Simulation summary

Calculations on Sc2ZrNiCu2Al3 [Amm2] (+2.25% biaxial strain in the (100) plane) with r2SCAN+rVV10 yield a mean density of states in a window of roughly ±0.2 eV centred on E$_{F}$ of 0.458 states/eV per atom and an average of the two in-plane principal stresses (tension taken as positive) of 2.049 GPa.

Calculations on WTiMo2O8 [Cm] with r²SCAN yield a mean density of states in a window of roughly ±0.4 eV centred on E$_{F}$ of 0.346 states/eV per atom.